Calculated properties

Within HSE06 on r²SCAN geometries, an O atom (bonded to 1 In, 1 Ga and 1 Zn; 3.21 Å from the defect) at an O vacancy (charge +2; the missing O was bonded to 3 In and 1 Ga; nearest metals In at 2.4 Å, In at 2.6 Å, Ga at 2.7 Å, In at 3.0 Å and Zn at 3.6 Å) in low-density amorphous InGaZnO$_{4}$ (4.75 g/cm³) (remark: such values missed their lab check; a learned potential made the glass; the structure isn't a minimum in HSE06; includes a lasting rearrangement of the glass) is found to have a ¹⁷O NMR quadrupolar coupling parameter C_Q of 5.35 MHz.